| compound | space group | functional | E_form [eV per atom] |
|---|---|---|---|
| cubic potassium hexafluorotantalate | Fm-3m | r²SCAN | -3.50 |